First-principles data

Q: What does r2SCAN give for BaBr6CsKMn in P3m1?
A: The net moment is 0.50 μB/atom.

Q: What does r2SCAN give for Eu2FeH6 in Fm-3m (+0.5% biaxial strain in the (001) plane)?
A: The net moment is 1.56 μB/atom.

Q: What does r²SCAN0 give for CsOsF6 in R-3 (+1.5% uniaxial strain along [1-100])?
A: The net moment is 0.38 μB/atom.

Q: What does PBEsol+U give for Br5Cs2MoO in I4mm (+3% biaxial strain in the (001) plane, other dimensions held)?
A: The net moment is 0.11 μB/atom.

Q: What does PBEsol give for AcCuO6Te in P312 (+2.4% shear strain between [11-20] and [0001])?
A: The net moment is 0.22 μB/atom.

Task: estimate the HSE06 result for CaCrMnP2 in I-4m2 (+3% biaxial strain in the (100) plane, other dimensions held).
Answer: net moment 1.30 μB/atom

Task: estimate the PBEsol result for Ca2O3V in Immm (-0.8% uniaxial strain along [010]).
Answer: net moment 0.00 μB/atom

Q: What does rVV10 give for Ge2MnSe4 in R-3m (at 3 GPa)?
A: The net moment is 0.38 μB/atom.